SeO2 (space group P42/mbc)
functional: HSE06+D3
E$_{form}$: -0.7 eV per atom
experiment: formation enthalpy = -225 kJ/mol, or -0.777 eV/atom (298 K)